Calculated properties

| formula | functional | remark | log10 k∞ (s⁻¹), upper bound, 200 °C | log10 k∞ (s⁻¹), upper bound, 300 °C | log10 k∞ (s⁻¹), upper bound, 400 °C |
|---|---|---|---|---|---|
| the gas-phase reaction Zr(CF3)Cl3 → ZrCl3 + CF3 | a collision-limit estimate on ωB97M-V//PBE0-D3(BJ) | not checked against measurements | -11.2 | -6.0 | -2.3 |